Computed values

Crystal & Symmetry & Case & Functional & Remark & Result \\
\hline
AlAs & F-43m & recoiling As atom, bonded to 4 Al, 144-atom cell at 0 K, kicked along [0.32 -0.48 1], 26° from pointing at a bonded neighbour, on a line that passes 1.1 Å from the Al atom 2.2 Å ahead, one trajectory after a recoil of 18.8 eV & r2SCAN molecular dynamics & - & potential energy relative to the perfect crystal at 6.19 fs 1.22 eV; potential energy relative to the perfect crystal at 7.87 fs 2.01 eV; potential energy relative to the perfect crystal at 13.22 fs 4.92 eV; potential energy relative to the perfect crystal at 19.52 fs 5.54 eV; potential energy relative to the perfect crystal at 26.78 fs 5.75 eV; potential energy relative to the perfect crystal at 41 fs 8.27 eV \\
Sb₂Te₃ (antimony(III) telluride) & - & Te primary knock-on atom (PKA), tetradymite structure, recoil atom with 6 Sb bonds, 140-atom supercell at 0 K, r2SCAN+rVV10 equilibrium lattice, kicked along [0.07 -1 0.93 0.13], 47° off the nearest bond, line of flight 1.9 Å from the Te atom 4.0 Å ahead, one trajectory, recoil energy 13.1 eV & r2SCAN molecular dynamics & - & potential energy relative to the perfect crystal at 881.9 fs 6.91 eV \\
SiC (silicon carbide) & #186 & Si primary knock-on atom (PKA), 4H polytype, one of its inequivalent sites, bonded to 4 C, 192-atom supercell, 0 K, PKA direction about 3° from [112̄0] and 37° from pointing at a bonded neighbour, trajectory 0.2 Å off the Si atom 3.1 Å ahead, a single simulation with 56.3 eV given to the recoil & RPBE on r2SCAN geometries & not checked against measurements & maximum potential energy along the trajectory relative to the perfect crystal 42.36 eV \\
WSe2 & - & recoiling Se atom, 2H polytype, bonded to 3 W, 150-atom cell at 0 K, at r2SCAN+rVV10's lattice, kicked about 3° off the line of one of its bonds, away from that neighbour, 98° from pointing at a bonded neighbour, 133° from the c axis, on a line that passes 2.3 Å from the Se atom 3.0 Å ahead, one trajectory after a recoil of 10.9 eV & r2SCAN molecular dynamics & - & potential energy relative to the perfect crystal at 61.47 fs 7.76 eV; potential energy relative to the perfect crystal at 95.54 fs 9.54 eV; potential energy relative to the perfect crystal at 140.54 fs 9.11 eV; potential energy relative to the perfect crystal at 208.04 fs 8.31 eV; potential energy relative to the perfect crystal at 313.04 fs 8.86 eV; potential energy relative to the perfect crystal at 463.04 fs 8.44 eV \\
BN (boron nitride) & - & N primary knock-on atom (PKA), hexagonal BN structure, atom with 3 B neighbours, 192 atoms at 0 K, lattice from r2SCAN+rVV10, recoil direction [1 -0.55 -0.45 -0.43] (45° from a bond), passing 0.6 Å from the N atom 5.0 Å along the path, one run with a 24.8 eV recoil & r2SCAN molecular dynamics & - & potential energy relative to the perfect crystal at 26.42 fs 18.48 eV; potential energy relative to the perfect crystal at 39.91 fs 16.67 eV; potential energy relative to the perfect crystal at 59.09 fs 18.19 eV; potential energy relative to the perfect crystal at 87.46 fs 16.88 eV; potential energy relative to the perfect crystal at 130.4 fs 15.29 eV \\
InGaAs₂ & - & As primary knock-on atom (PKA), CuAu-ordered ZB, first shell 2 Ga and 2 In, 144 atoms per supercell, 0 K, recoil direction roughly 3° from [11̄1̄], 66° off the closest bond, b = 2.3 Å from the As atom 3.7 Å downstream, single run, E_R = 10.9 eV & PBEsol on r2SCAN geometries & not checked against measurements & maximum potential energy along the trajectory relative to the perfect crystal 8.00 eV \\